Simulation summary

formula & space group & functional & result \\
\hline
Sr3Au8 & Immm & r2SCAN & DOS at the Fermi level (SOC included) 0.30 per eV per atom \\
Sr2ZrIrO6 & Fm-3m & r2SCAN & mean combined spin moment of each Ir atom and the polarization it induces 0.99 μ_B \\
Sr$_2$PdGa$_{10}$ & I4/mmm & r2SCAN & interband part of Im ε(ω) at a photon energy of 3 eV 18; interband part of Im ε(ω) at a photon energy of 5 eV 5.5 \\
Sc8Co2Ag & Imm2 & r2SCAN & elastic stiffness constant C$_{11}$ 126 GPa; elastic stiffness constant C$_{12}$ 39.2 GPa; elastic stiffness constant C$_{13}$ 45.2 GPa; elastic stiffness constant C$_{22}$ 116 GPa; elastic stiffness constant C$_{23}$ 47.6 GPa; elastic stiffness constant C$_{33}$ 123 GPa \\
Rb$_2$LaNdS$_4$ & P2/m & r2SCAN+rVV10 & valence-band separation E$_{v1}$ − E$_{v2}$ 0.00 eV \\
Hf$_4$BiSbP$_2$ & P$\bar{6}$m2 & r2SCAN & B$_0$ 125 GPa \\
K$_2$CaUTe$_4$ & P2/m & r2SCAN+rVV10 & ΔH$_f$ -1.40 eV atom⁻¹ \\
Y$_3$TaRu$_4$ & P4/mmm & r2SCAN & avg. Im ε$_{inter}$ for λ from 800 to 2500 nm 29 \\
La$_3$SbS$_5$Cl$_2$ & Cc & r2SCAN+rVV10 & electron occupation of the 3p subshell per sulfur atom 4.7; VBM-referenced center of mass of the occupied S 3p partial DOS -1.79 eV; electron occupation of the 3p subshell per chlorine atom 5.5; VBM-referenced center of mass of the occupied Cl 3p partial DOS -2.78 eV \\
YPt2Ge2 & C2/m & r2SCAN & average Bader charge of Y 1.83 e; average Bader charge of Pt -1.04 e; average Bader charge of Ge 0.13 e \\
KH3F4 & R-3c & r2SCAN & V$_{zz}$(K) 1.19 ×10²¹ V/m²; EFG asymmetry parameter η at the K site 0.00; size of the K NMR quadrupolar coupling C$_Q$ 1.74 MHz; frequency of the uppermost K NQR line 0.869 MHz; V$_{zz}$(H) 2.52 ×10²¹ V/m²; EFG asymmetry parameter η at the H site 0.01 \\
Rb2TiI4Cl2 & C2/m & r2SCAN+SOC & spin-splitting energy ΔE (VB) 0.00 meV; α (VB spin splitting) 0.00 eV Å; conduction-electron spin splitting 0.00 meV; k-linear conduction-band spin-splitting coefficient 0.00 eV Å \\
Y$_3$Co$_2$Zn$_9$ & Immm & r2SCAN & average Bader charge of Y 1.65 e; average Bader charge of Co -0.34 e; average Bader charge of Zn -0.47 e \\
RbCeMnS3 & Cmcm & r2SCAN+rVV10 shifted to the HSE06 gap & long-wavelength refractive index 2.02; optical permittivity ε$_{opt}$ 4.08; index of refraction at 589 nm 2.08; long-wavelength Δn 0.155; refractive-index anisotropy at 589 nm 0.184; Abbe number 22 \\
CdMnGeCl6 & P42nm & r2SCAN+U+rVV10 & magnetization M 0.00 Bohr magnetons per atom \\
K$_4$Cu$_3$(HAsO$_4$)$_2$(AsO$_4$)$_2$ & P2$_1$/c & r2SCAN+U & electron occupation of the 4s subshell per arsenic atom 0.5; VBM-referenced center of mass of the occupied As 4s partial DOS -8.48 eV; electron occupation of the 4p subshell per arsenic atom 1.2; VBM-referenced center of mass of the occupied As 4p partial DOS -4.61 eV; electron occupation of the 2p subshell per oxygen atom 5.0; VBM-referenced center of mass of the occupied O 2p partial DOS -2.45 eV \\
CuTa$_2$Te$_4$ & Pm & r2SCAN & ΔH$_f$ -0.34 eV atom⁻¹ \\
TiIr$_6$Ga$_5$ & Immm & r2SCAN & electron occupation of the 4p subshell per gallium atom 2.2; occupied Ga 4p band center relative to the Fermi level -5.10 eV \\
BeBr$_2$·H$_2$O & Cmc2$_1$ & r2SCAN+rVV10 & electron effective mass along [001] 0.31 m_0; electron effective mass along b 0.39 m_0; electron effective mass along [100] 0.57 m_0 \\
Y2Ni2Au & Cmmm & r2SCAN & interband part of Im ε(ω) at a photon energy of 0.5 eV 52; interband part of Im ε(ω) at a photon energy of 0.75 eV 32; interband part of Im ε(ω) at a photon energy of 1 eV 28; interband part of Im ε(ω) at a photon energy of 1.25 eV 23; interband part of Im ε(ω) at a photon energy of 1.5 eV 21; interband part of Im ε(ω) at a photon energy of 2 eV 17 \\
BaCu2Sn & R-3m & HSE06 & calculated energy band gap 0.00 eV \\
C$_8$H$_6$BCl$_2$N & P$\bar{1}$ & r2SCAN+rVV10 & shortest C–H bond length 1.08 angstrom; C–C nearest-neighbor distance 1.36 angstrom; shortest C–N bond length 1.38 angstrom; shortest B–N bond length 1.47 angstrom; shortest C–Cl bond length 1.75 angstrom \\
Sr3CePu2N6 & C2/m & r2SCAN & volume per atom 16.7 Å³ per atom \\
TaVSi$_4$ & P2 & r2SCAN & G-modulus 156 GPa; Young's modulus 368 GPa; Poisson coefficient 0.18; density 7.04 g cm⁻³; bulk modulus 189 GPa; universal elastic anisotropy (A$_U$) 0.06 \\